DFT results

Task: estimate the SCAN result for Mg1 Nb1 Ni2 [P4/mmm] (fixed NbNi2In cell).
Answer: calculated VBM–CBM gap 0.00 eV

Q: What does DFT-r2SCAN give for Mg1 Pt5 [Cmmm] (+1.5% [100] uniaxial strain)?
A: The DOS near EF (about ±0.2 eV) is 0.732 states/eV per atom.

Task: estimate the DFT-PBEsol result for FeB-type HfSi [Pnma] (+3.38% shear strain between [010] and [100]) (remark: without LO-TO splitting).
Answer: highest phonon wavenumber at q = 0 (without LO–TO splitting) 418 cm⁻¹

Q: What does vdW-DF-C09 give for As2 Mo1 [C2/m] (relaxed from C2) (remark: doubtful: it includes the strain energy of another functional's geometry)?
A: The ΔE relative to C2/m is -0.01 meV/atom.